Relaxed structures from a DFT study of O on C's site at the perfect 60° dislocation in C (Fd-3m)

They can include metastable forms and reference structures, such as a clean host or a free molecule. Learned potentials proposed many of the starting structures, and made any amorphous part.

The defect in the dipole's cell (C575O), relaxed in r2SCAN:
576
Lattice="12.0139 -12.4428 -0.6618 14.2418 12.4428 0.4701 0 0 10.0687" pbc="T T T"
C 11.348 -0.291 -0.097
C 12.982 -10.642 0.02
C 10.148 -10.105 0.049
C 14.51 -10.135 0.04
C 10.178 -2.406 0.03
C 14.504 -2.329 0.024
C 11.555 -1.852 -0.008
C 15.938 -1.772 0.03
C 15.708 -0.205 -0.046
C 17.1 0.362 -0.045
C 10.249 -8.564 0.092
C 14.616 -8.583 0.073
C 11.71 -8.051 0.077
C 16.134 -8.087 0.107
C 11.745 -6.507 0.088
C 16.153 -6.501 0.114
C 8.88 -6.019 0.144
C 13.198 -5.983 0.08
C 8.869 -4.516 0.129
C 13.166 -4.427 0.065
C 17.617 -4.356 0.138
C 10.267 -3.954 0.08
C 14.609 -3.893 0.065
C 7.422 -2.126 0.14
C 7.442 -6.508 0.217
C 17.644 -5.969 0.154
C 19.118 -3.775 0.184
C 19.062 -2.141 0.168
C 7.207 -0.686 0.197
C 6.016 -4.051 0.324
C 20.81 -1.668 0.309
C 4.584 -4.479 0.391
C 6.042 -2.594 0.357
C 25.503 -0.262 0.425
C 21.144 -0.135 0.366
C 22.681 0.305 0.418
C 3.331 -1.869 0.52
C 22.928 1.854 0.531
C 3.573 -0.317 0.629
C 0.763 0.254 0.632
C 5.084 0.115 0.694
C 20.193 2.531 0.714
C 20.216 3.997 0.74
C 21.659 4.444 0.664
C 5.442 1.658 0.754
C 18.802 6.476 0.841
C 7.201 2.147 0.906
C 7.139 3.775 0.885
C 8.641 4.354 0.932
C 17.368 4.515 0.94
C 8.613 5.967 0.914
C 17.364 6.01 0.919
C 10.332 1.779 1.047
C 11.758 2.333 1.05
C 11.649 3.892 1.005
C 15.973 3.95 0.992
C 13.089 4.425 1.004
C 13.058 5.978 0.986
C 10.105 6.497 0.953
C 14.51 6.501 0.976
C 14.548 8.043 0.984
C 10.125 8.081 0.958
C 11.644 8.576 0.99
C 16.008 8.554 0.966
C 11.754 10.127 1.02
C 16.113 10.095 1.005
C 13.283 10.634 1.039
C 9.234 -0.344 1.147
C 10.586 0.221 1.134
C 14.689 1.845 1.087
C 16.057 2.403 1.062
C 13.519 -0.263 1.185
C 14.913 0.286 1.177
C 18.943 1.931 1.184
C 10.815 -10.63 1.287
C 12.304 -10.117 1.289
C 12.412 -8.569 1.324
C 13.9 -8.057 1.332
C 13.93 -6.5 1.341
C 10.999 -4.455 1.338
C 15.371 -4.406 1.342
C 12.417 -3.918 1.315
C 12.314 -2.362 1.27
C 16.741 -2.283 1.33
C 9.447 -1.924 1.285
C 13.72 -1.822 1.257
C 17.9 -0.144 1.297
C 19.13 0.612 1.34
C 9.56 -8.038 1.371
C 9.592 -6.519 1.386
C 18.393 -6.502 1.439
C 11.025 -5.994 1.354
C 15.406 -5.98 1.358
C 8.165 -4.057 1.415
C 16.839 -3.854 1.366
C 8.13 -2.589 1.358
C 18.219 -1.679 1.366
C 6.727 -6.013 1.517
C 6.735 -4.536 1.53
C 19.877 -4.315 1.476
C 21.409 -3.822 1.545
C 21.492 -2.25 1.576
C 23.089 -1.777 1.623
C 20.573 0.476 1.631
C 3.89 -3.945 1.688
C 3.961 -2.428 1.737
C 5.365 -2.016 1.7
C 23.327 -0.235 1.671
C 24.847 0.266 1.695
C 22.297 2.41 1.833
C 7.132 -0.627 1.897
C 5.664 -0.5 1.934
C 1.422 -0.275 1.883
C 2.945 0.224 1.909
C 20.889 1.981 1.876
C 22.361 3.926 1.883
C 3.178 1.767 1.959
C 4.772 2.238 2.009
C 4.852 3.814 2.04
C 19.514 4.499 2.049
C 6.381 4.31 2.11
C 19.522 5.981 2.06
C 7.864 6.498 2.147
C 8.036 1.679 2.228
C 9.418 3.851 2.221
C 18.095 4.005 2.174
C 10.884 4.402 2.244
C 15.247 4.452 2.249
C 10.851 5.975 2.227
C 15.225 5.99 2.228
C 12.327 6.494 2.241
C 16.656 6.516 2.192
C 16.693 8.03 2.203
C 12.36 8.05 2.248
C 8.34 0.147 2.303
C 12.531 1.817 2.337
C 16.807 1.892 2.327
C 9.517 2.282 2.262
C 13.932 2.357 2.324
C 18.124 2.497 2.267
C 13.832 3.913 2.273
C 13.848 8.562 2.254
C 13.962 10.109 2.286
C 15.453 10.621 2.287
C 11.347 -0.29 2.427
C 12.736 0.255 2.414
C 12.982 -10.642 2.536
C 14.497 -2.339 2.542
C 11.556 -1.852 2.514
C 15.927 -1.787 2.549
C 15.698 -0.232 2.482
C 17.082 0.331 2.481
C 10.154 -10.104 2.566
C 14.508 -10.134 2.557
C 10.252 -8.562 2.607
C 14.615 -8.582 2.59
C 11.711 -8.05 2.593
C 16.134 -8.086 2.624
C 11.745 -6.507 2.604
C 16.152 -6.502 2.631
C 13.197 -5.985 2.597
C 13.163 -4.431 2.582
C 10.269 -3.954 2.602
C 14.604 -3.898 2.582
C 10.18 -2.407 2.551
C 7.385 -2.047 2.57
C 7.449 -6.503 2.735
C 8.885 -6.019 2.669
C 17.643 -5.971 2.672
C 8.873 -4.52 2.656
C 17.615 -4.36 2.655
C 19.117 -3.781 2.702
C 19.056 -2.156 2.686
C 6.02 -4.03 2.835
C 20.811 -1.672 2.832
C 4.586 -4.467 2.906
C 6.04 -2.555 2.859
C 25.508 -0.263 2.941
C 21.137 -0.134 2.889
C 22.687 0.307 2.941
C 3.339 -1.87 3.044
C 22.937 1.858 3.05
C 0.762 0.254 3.148
C 3.598 -0.323 3.162
C 5.184 0.116 3.231
C 20.222 2.54 3.235
C 21.672 4.452 3.182
C 5.474 1.66 3.276
C 20.237 4.013 3.253
C 7.196 2.141 3.424
C 7.141 3.774 3.405
C 17.376 4.513 3.439
C 8.614 5.966 3.432
C 17.368 6.01 3.425
C 18.806 6.488 3.355
C 18.862 2.047 3.539
C 11.647 3.89 3.523
C 15.979 3.946 3.501
C 8.641 4.354 3.45
C 13.088 4.424 3.522
C 13.058 5.978 3.504
C 10.106 6.496 3.471
C 14.51 6.501 3.494
C 14.548 8.044 3.502
C 10.126 8.078 3.476
C 11.646 8.574 3.507
C 16.009 8.554 3.485
C 11.759 10.125 3.538
C 16.116 10.095 3.527
C 10.539 0.22 3.64
C 10.32 1.776 3.563
C 14.689 1.844 3.598
C 11.752 2.329 3.568
C 16.062 2.397 3.561
C 13.286 10.633 3.555
C 9.145 -0.364 3.656
C 13.511 -0.263 3.699
C 14.896 0.28 3.688
C 10.823 -10.629 3.803
C 12.308 -10.117 3.807
C 12.414 -8.569 3.841
C 13.9 -8.057 3.849
C 12.417 -3.919 3.833
C 12.313 -2.364 3.787
C 16.734 -2.291 3.847
C 9.428 -1.908 3.793
C 13.716 -1.825 3.774
C 17.903 -0.158 3.809
C 9.567 -8.036 3.889
C 9.597 -6.521 3.904
C 13.93 -6.501 3.859
C 11.027 -5.994 3.871
C 15.405 -5.981 3.875
C 11.001 -4.456 3.856
C 15.369 -4.409 3.86
C 8.148 -4.016 3.918
C 16.836 -3.858 3.884
C 8.095 -2.502 3.859
C 18.216 -1.69 3.881
C 18.393 -6.502 3.957
C 6.732 -6 4.03
C 6.734 -4.522 4.042
C 19.877 -4.317 3.994
C 21.411 -3.824 4.062
C 21.498 -2.254 4.093
C 23.095 -1.778 4.138
C 3.899 -3.941 4.207
C 5.409 -2.008 4.226
C 23.341 -0.236 4.187
C 24.854 0.265 4.211
C 20.608 0.489 4.158
C 19.125 0.613 4.19
C 3.982 -2.421 4.26
C 22.31 2.416 4.348
C 1.419 -0.274 4.395
C 2.935 0.224 4.418
C 20.903 2.003 4.386
C 22.372 3.933 4.399
C 5.76 -0.534 4.513
C 3.176 1.768 4.471
C 4.773 2.241 4.522
C 4.852 3.816 4.556
C 6.381 4.312 4.627
C 19.521 4.522 4.557
C 19.526 5.996 4.572
C 18.126 2.584 4.726
C 9.416 3.847 4.74
C 18.088 4.049 4.676
C 10.85 5.973 4.745
C 15.229 5.987 4.744
C 7.864 6.498 4.665
C 16.662 6.51 4.708
C 16.698 8.029 4.72
C 8.036 1.657 4.758
C 16.806 1.915 4.82
C 9.515 2.273 4.781
C 13.936 2.356 4.838
C 13.835 3.912 4.789
C 10.884 4.4 4.762
C 15.252 4.448 4.763
C 12.327 6.493 4.759
C 12.36 8.049 4.766
C 13.848 8.562 4.771
C 13.961 10.109 4.804
C 15.45 10.621 4.804
C 11.344 -0.291 4.938
C 8.394 0.104 4.893
C 12.733 0.255 4.924
C 12.532 1.817 4.852
C 11.554 -1.851 5.027
C 15.665 -0.228 4.978
C 17.02 0.335 4.965
C 12.984 -10.642 5.056
C 10.163 -10.103 5.081
C 14.51 -10.135 5.075
C 10.256 -8.561 5.125
C 14.616 -8.583 5.108
C 16.134 -8.087 5.142
C 11.713 -8.05 5.111
C 11.746 -6.506 5.123
C 16.152 -6.502 5.149
C 13.197 -5.984 5.115
C 13.163 -4.431 5.1
C 10.269 -3.951 5.114
C 14.603 -3.898 5.1
C 10.178 -2.405 5.064
C 14.494 -2.34 5.059
C 15.921 -1.786 5.062
C 7.453 -6.494 5.249
C 8.886 -6.011 5.178
C 17.643 -5.971 5.19
C 8.873 -4.51 5.164
C 17.615 -4.359 5.173
C 19.118 -3.779 5.22
C 19.054 -2.154 5.198
C 7.423 -2.124 5.175
C 7.207 -0.685 5.232
C 20.83 -1.667 5.342
C 4.584 -4.475 5.426
C 6.018 -4.048 5.359
C 6.042 -2.592 5.392
C 21.193 -0.128 5.393
C 25.508 -0.262 5.462
C 22.707 0.305 5.458
C 3.331 -1.869 5.555
C 22.955 1.858 5.559
C 3.573 -0.317 5.664
C 5.084 0.115 5.729
C 0.766 0.254 5.668
C 20.233 2.583 5.713
C 21.679 4.465 5.695
C 5.441 1.658 5.789
C 20.246 4.038 5.758
C 19.062 0.675 5.878
C 7.2 2.147 5.94
C 18.844 2.121 5.907
C 7.139 3.774 5.919
C 8.614 5.966 5.949
C 17.37 6.004 5.949
C 18.805 6.483 5.874
C 11.65 3.892 6.04
C 15.984 3.945 6.019
C 8.641 4.354 5.967
C 13.09 4.424 6.038
C 17.382 4.506 5.963
C 13.059 5.978 6.02
C 10.106 6.496 5.989
C 14.511 6.5 6.01
C 14.549 8.043 6.019
C 10.126 8.079 5.994
C 11.646 8.575 6.026
C 16.009 8.553 6.001
C 16.114 10.094 6.04
C 10.332 1.779 6.083
C 14.696 1.845 6.114
C 11.758 2.333 6.085
C 16.073 2.399 6.075
C 11.758 10.126 6.057
C 13.286 10.634 6.075
C 9.234 -0.343 6.183
C 13.511 -0.262 6.22
C 17.866 -0.106 6.247
C 10.586 0.221 6.17
C 14.899 0.284 6.205
C 10.818 -10.629 6.323
C 12.305 -10.117 6.326
C 12.312 -2.363 6.306
C 9.447 -1.923 6.32
C 13.717 -1.823 6.292
C 12.413 -8.569 6.36
C 13.9 -8.056 6.367
C 9.564 -8.036 6.406
C 9.594 -6.517 6.421
C 13.93 -6.499 6.376
C 11.026 -5.993 6.389
C 15.407 -5.979 6.393
C 10.999 -4.455 6.374
C 15.371 -4.405 6.377
C 12.416 -3.918 6.35
C 16.84 -3.85 6.401
C 8.131 -2.587 6.394
C 16.74 -2.276 6.361
C 18.223 -1.658 6.383
C 18.393 -6.502 6.474
C 19.876 -4.315 6.511
C 8.167 -4.055 6.45
C 6.731 -6.008 6.551
C 6.737 -4.533 6.565
C 21.409 -3.821 6.579
C 21.491 -2.247 6.61
C 20.528 0.521 6.591
C 3.891 -3.946 6.724
C 5.365 -2.016 6.736
C 23.09 -1.776 6.659
C 23.333 -0.234 6.709
C 24.85 0.266 6.733
C 3.961 -2.428 6.773
C 22.314 2.408 6.841
C 7.131 -0.627 6.933
C 1.423 -0.275 6.918
C 2.945 0.224 6.944
C 20.91 1.997 6.851
C 22.369 3.929 6.911
C 5.663 -0.501 6.969
C 3.178 1.767 6.995
C 4.772 2.238 7.044
C 4.852 3.814 7.075
C 6.381 4.31 7.145
C 19.525 4.51 7.074
C 19.526 5.987 7.092
C 18.167 2.504 7.205
C 18.112 4.007 7.199
C 7.864 6.498 7.182
C 16.659 6.511 7.224
C 16.694 8.027 7.237
C 8.34 0.147 7.339
C 8.036 1.679 7.263
C 16.832 1.903 7.34
C 9.517 2.281 7.297
C 9.418 3.851 7.256
C 13.836 3.912 7.305
C 10.885 4.402 7.279
C 15.251 4.448 7.277
C 10.851 5.974 7.262
C 15.228 5.987 7.26
C 12.327 6.494 7.276
C 12.36 8.049 7.283
C 13.849 8.562 7.289
C 13.962 10.109 7.322
C 15.453 10.621 7.323
C 12.538 1.817 7.372
C 13.943 2.357 7.355
C 11.557 -1.852 7.55
C 11.349 -0.29 7.464
C 15.702 -0.222 7.494
C 12.739 0.256 7.451
C 17.082 0.359 7.477
C 12.981 -10.641 7.573
C 10.147 -10.105 7.601
C 14.507 -10.134 7.592
C 10.249 -8.563 7.643
C 14.615 -8.582 7.625
C 11.71 -8.051 7.629
C 11.745 -6.507 7.64
C 13.197 -5.983 7.632
C 13.165 -4.429 7.617
C 10.269 -3.955 7.637
C 14.607 -3.894 7.617
C 10.181 -2.407 7.587
C 14.501 -2.334 7.575
C 7.385 -2.047 7.605
C 15.932 -1.777 7.579
C 16.134 -8.085 7.659
C 16.152 -6.5 7.665
C 8.884 -6.021 7.705
C 17.644 -5.969 7.706
C 8.873 -4.522 7.692
C 17.617 -4.354 7.689
C 19.117 -3.774 7.734
C 19.065 -2.136 7.714
C 7.447 -6.507 7.769
C 4.586 -4.471 7.942
C 6.019 -4.032 7.871
C 6.04 -2.557 7.895
C 20.79 -1.661 7.855
C 21.088 -0.12 7.897
C 25.506 -0.262 7.978
C 22.667 0.312 7.965
C 3.339 -1.87 8.079
C 22.925 1.856 8.078
C 3.598 -0.323 8.197
C 0.761 0.254 8.185
C 19.037 1.869 8.162
C 20.28 2.529 8.185
C 21.669 4.448 8.215
C 5.184 0.116 8.266
C 5.474 1.659 8.311
C 20.234 3.998 8.27
C 7.141 3.774 8.439
C 18.806 6.481 8.39
C 7.196 2.141 8.458
C 15.981 3.947 8.532
C 8.641 4.354 8.485
C 17.375 4.504 8.467
C 8.613 5.967 8.466
C 13.059 5.977 8.538
C 17.37 6.006 8.459
C 10.105 6.497 8.506
C 14.511 6.499 8.527
C 14.549 8.043 8.536
C 10.125 8.08 8.51
C 11.645 8.575 8.542
C 16.009 8.553 8.519
C 10.322 1.775 8.597
C 14.706 1.846 8.631
C 11.755 2.329 8.601
C 16.085 2.406 8.59
C 11.648 3.89 8.557
C 13.09 4.423 8.555
C 11.756 10.126 8.573
C 16.116 10.094 8.561
C 13.284 10.634 8.591
C 9.145 -0.365 8.69
C 13.526 -0.259 8.735
C 10.54 0.219 8.675
C 14.92 0.29 8.721
C 10.812 -10.63 8.839
C 12.303 -10.117 8.842
C 12.317 -2.362 8.822
C 9.427 -1.91 8.828
C 13.723 -1.82 8.809
C 17.897 -0.109 8.804
C 19.097 0.699 8.775
C 12.412 -8.569 8.877
C 13.9 -8.056 8.884
C 9.559 -8.042 8.925
C 9.593 -6.526 8.94
C 13.931 -6.499 8.893
C 11.025 -5.996 8.907
C 15.407 -5.978 8.91
C 11.001 -4.456 8.891
C 15.373 -4.402 8.894
C 12.419 -3.917 8.867
C 16.842 -3.848 8.918
C 8.093 -2.506 8.894
C 16.746 -2.272 8.879
C 18.229 -1.659 8.909
C 18.393 -6.5 8.99
C 19.876 -4.312 9.027
C 8.145 -4.022 8.953
C 6.724 -6.016 9.065
C 6.729 -4.531 9.077
C 21.407 -3.819 9.093
C 21.486 -2.245 9.123
C 3.899 -3.943 9.242
C 23.085 -1.774 9.171
C 23.319 -0.233 9.218
C 24.844 0.267 9.244
C 20.534 0.515 9.201
C 3.982 -2.422 9.294
C 5.409 -2.009 9.261
C 1.418 -0.274 9.429
C 20.863 1.986 9.412
C 22.283 2.406 9.386
C 22.357 3.922 9.436
C 5.76 -0.535 9.547
C 2.935 0.224 9.452
C 3.176 1.768 9.505
C 4.773 2.241 9.557
C 4.852 3.816 9.59
C 19.505 4.474 9.593
C 19.515 5.97 9.608
C 18.053 4.054 9.725
C 6.381 4.313 9.661
C 7.864 6.499 9.698
C 16.66 6.51 9.742
C 8.036 1.656 9.791
C 9.516 2.273 9.815
O 17.995 2.662 9.843
C 9.416 3.847 9.774
C 13.835 3.912 9.822
C 10.884 4.4 9.796
C 15.25 4.45 9.797
C 10.85 5.974 9.778
C 15.228 5.988 9.778
C 12.326 6.494 9.793
C 12.359 8.05 9.8
C 16.697 8.029 9.754
C 13.847 8.562 9.805
C 13.96 10.109 9.838
C 15.449 10.621 9.838
C 8.394 0.103 9.926
C 12.536 1.816 9.885
C 16.799 1.946 9.888
C 13.941 2.357 9.872
C 12.741 0.256 9.958
